DFT results

- the reactant complex of the gas-phase oxidative addition Rh(acac)(CO) + H2S → RhH(acac)(SH)(CO), singlet; acac: acetylacetonate: r2SCAN-D4//ωB97X-D3(BJ) (remark: not checked against measurements) ΔH(298 K) relative to separated reactants -148.1 kJ mol⁻¹
- reactant complex of the gas-phase ligand exchange Co(acac)2 + SiH2I2 → Co(acac)I + SiH2IOC(CH3)(CHC(CH3)(O)), quartet; acac: acetylacetonate: ωB97M-V//ωB97X-D3(BJ) (remark: not checked against measurements) ΔH(298 K) relative to separated reactants -28.8 kJ mol⁻¹